TiRu₂Pt₂Al₃ (P4mm)
functional: HSE06
density of states within about 0.2 eV of the Fermi energy: 0.210 states/eV per atom